First-principles data

crystal & case & functional & remark & result \\
\hline
orthorhombic Hf0.5Zr0.5O2(100) on amorphous SiO2 & O atom (bonded to 2 Zr at 2.02 to 2.23 Å and 1 Hf at 2.11 Å; 3.0 Å from the defect's centre; 1.8 Å into the orthorhombic Hf0.5Zr0.5O2 from the interface) at an O vacancy (charge 0; 0.3 Å into the orthorhombic Hf0.5Zr0.5O2 from the interface) in a stack & PBEsol ΔSCF on HSE06 geometries & atoms' shifts narrowly missed their lab check; one small model of the interface; the alloy is an ordered stand-in & O 1s core-level shift (CLS) referenced to the same atom in the defect-free cell -0.02 eV; contribution of initial-state effects to the oxygen 1s XPS shift compared with the same atom without the defect 0.02 eV; contribution of final-state screening to the oxygen 1s XPS shift compared with the same atom without the defect -0.04 eV \\
[Sn(HO$_{2}$)$_{3}$(OH)$_{3}$]2- in aqueous media & octahedral, singlet, ligand bound by 3 O, protonated at O ×3; ligand, in any protonation state: peroxide & ωB97M-V/SMD//B3LYP-D4 with no outer waters & - & highest occupied molecular orbital (HOMO) energy -9.000 eV; ε$_{LUMO}$ (orbital may be diffuse) 0.669 eV; continuum solvation energy -834.7 kJ mol⁻¹; dipole moment (origin at the center of mass) 4.99 D \\
HCOOH adsorbed at the bare (001) face of β-Mo$_{2}$N & molecularly adsorbed at 0.69 per nm² & r2SCAN+rVV10 & the surface is metastable, as it has a lower form & shortest bond from adsorbate C to surface Mo 2.26 Å; shortest bond from adsorbate O to surface Mo 2.19 Å; largest Δr(C–O) upon adsorption 0.200 Å; largest Δr(C–H) upon adsorption 0.004 Å; largest Δr(O–H) upon adsorption 0.000 Å \\
dissociation of SiIN(C(CH$_{3}$)(NCH(CH$_{3}$)$_{2}$))(CH(CH$_{3}$)$_{2}$)* into SiN(C(CH$_{3}$)(NCH(CH$_{3}$)$_{2}$))(CH(CH$_{3}$)$_{2}$)* and I* on Ni-terminated δ-Ni$_{2}$Si(100) (b < a < c setting) & - & harmonic transition-state theory on optB88-vdW//rev-vdW-DF2 & the same calculation in rev-vdW-DF2 missed its lab check on barriers; the barrier may be too low, as DFT didn't follow the whole path & lg(k$_{fwd}$/s⁻¹) at 200 °C 12.0; lg(k$_{fwd}$/s⁻¹) at 300 °C 12.0; lg(k$_{fwd}$/s⁻¹) at 400 °C 12.1 \\
the aqueous cleavage of the Si-N bond of Si(NH2)3-NH2 (a cluster model of silicon nitride) by H3PO4 & 3 further explicit waters, etchant at 1 mol/L, associative path & LC-ωPBE-D3(BJ)/SMD//B3LYP-D4 & this method missed its lab check; ωB97M-V's Si-N barriers are far below those from measured etch rates & overall free-energy barrier ΔG‡ (25 °C, largest climb from the reactants or any earlier minimum) 40.1 kJ mol⁻¹; log10(k$_{Eyring}$/s⁻¹) per bond at 25 °C with 1 mol/L etchant 5.8 \\
OH-terminated α-cristobalite SiO$_{2}$(101) with 4.9 single Si-OH groups per nm² & band of the Si-O stretch of OH bonded to Si (mixed with the motion of the slab's own bonds; one mode per cell) at the reacting site after the step O-HfCl3* + H2S → O-HfCl2(SH)* + HCl (earlier: HfCl4 binds at O-H and loses Cl as HCl), in-plane cell area of 1.6 nm² & rev-vdW-DF2 & not checked against measurements; the product may have lower forms & IR intensity per cell from the dynamic dipole normal to the surface 45 km/mol \\
a single Pt adatom on Pt(111) under 3% of biaxial compression & - & RPBE & not checked against measurements & E$_{a}$ for hopping along the fast-diffusion direction 0.253 eV \\
aqueous conversion of [Sn(HPO4)(H2O)3] (distorted seesaw, singlet, ligand bound by 1 phosphoryl O, protonated at phosphoryl O) to [Sn(H2PO4)(OH)(H2O)2] (seesaw, singlet, ligand bound by 1 phosphoryl O, protonated at phosphoryl O ×2) & balanced by liquid water; ligand, in any protonation state: phosphate & r2SCAN-D4/SMD//B3LYP-D4 with no outer waters & not checked against measurements & standard Gibbs energy change (ΔG°, 25 °C) -2.1 kJ mol⁻¹ \\